{"compound": "cadmium sulphate (CdSO4)", "space_group": "Cmcm", "method": "PBEsol", "effective mass of electrons [m0]": 0.41}
{"compound": "InAl2N3", "space_group": "P3m1", "system": "(11-20) surface, 6.5 Å film", "method": "HSE06@PBE", "ionization potential (IP) [eV]": 6.17}
{"compound": "AlBN2", "space_group": "P3m1", "system": "(11-20) surface, 8.6 Å film", "method": "WC", "ionization potential (IP) [eV]": 5.17}
{"compound": "Al4N3P", "space_group": "Amm2", "method": "LDA", "DOS within ~0.4 eV of EF [states/eV per atom]": 0.066}
{"compound": "LaYCl6", "space_group": "P-6", "method": "PBE", "atomic volume [Å^3/atom]": 25.8}
{"compound": "SnPb2GeSe4", "space_group": "P4/mmm", "method": "PBEsol", "ω_max(Γ) of the simulation cell [cm^-1]": 119.5, "shear modulus (VRH average) [GPa]": 33.27, "aggregate Young's modulus Y (VRH) [GPa]": 83.32, "ν_VRH": 0.252, "vL (polycrystal) [km/s]": 3.723, "polycrystalline shear wave velocity [km/s]": 2.143}
{"compound": "ordered NbSe1.5Te0.5", "space_group": "P3m1", "method": "SCAN", "remark": "doubtful: it includes the strain energy of another functional's geometry", "formation energy per atom [eV atom⁻¹]": -0.79}
{"compound": "In3Al2AsSb4", "space_group": "Cm", "system": "neutral antisite indium on the aluminum sublattice (next to 4 Sb), 30-atom supercell", "method": "r2SCAN0", "computed largest gap near EF [eV]": 1.704, "computed energy gap between occupied and unoccupied states [eV]": 1.704}